Simulation summary

According to HSE06, tetragonal Mg2La2Pd (I4/mmm) (fixed Mg2Sc2Pd cell) has a softest optical mode frequency at q = 0 (negative if unstable) of 62.89 cm^-1.